DFT results

| Compound | Symmetry | System | Functional | E_form [eV] |
|---|---|---|---|---|
| Hg2AsI | R3m | neutral I vacancy, 28-atom cell, from the pure elements | PBE | 1.86 |